Within r²SCAN, NaAlSiO4 (space group I-4) is found to have a formation energy of -2.97 eV per atom. As measured, NaAlSiO4 (nepheline, P63) has a formation enthalpy of -2105.4 kJ/mol (298 K).